Computed values

(1 1 0) rock-salt ScN surface, t_film = 9.6 Å by PBE -> ionization potential (IP) 3.41 eV
Ga4AlP5 (R3m), (11-20) surface, 3.8 Å film by LDA -> ionization potential (IP) 5.81 eV
(11-20) Ga2AlPAs2 surface (P3m1), t_film = 7.9 Å by LDA -> ionization potential (IP) 5.29 eV
(1 1 0) CsKTe3 surface (Cmc21), t_film = 20.8 Å by PW91 -> ionization potential (IP) 4.17 eV
SnGe2SeTe2 (P3m1), (11-20) surface, 8.3 Å film by HSE06 -> ionization potential (IP) 4.93 eV
CdGeAs2, thin (110)-oriented layer, ~8 Å thick, indexed on the ordered crystal's axes by PBEsol -> ionization potential (IP) 4.98 eV
(0 1 0) CuTe2Br surface (P21/c), t_film = 7.2 Å by PBE -> ionization potential (IP) 5.40 eV
(0 1 0) MgPbS2 surface (Pmmn), t_film = 14.2 Å by PBEsol -> ionization potential (IP) 4.59 eV
(1 0 0) InGaP2 surface (Pmn21), t_film = 4.0 Å by HSE06@PBE -> ionization potential (IP) 5.94 eV
(11-20) 2H-CuInO2 surface, t_film = 8.3 Å by r2SCAN+D3(BJ) -> ionization potential (IP) 4.56 eV
(1 0 0) Ga2SeS surface (Pmn21), t_film = 7.5 Å by PBEsol -> ionization potential (IP) 5.73 eV
ZrO2 (Pca21), (100) surface, 5.3 Å film by PBEsol -> ionization potential (IP) 7.36 eV